Calculated properties

Ca2GaTaO6 (space group I4/m), on the lattice of Sr2GaTaO6
functional: PBEsol
calculated minimum direct energy gap: 3.956 eV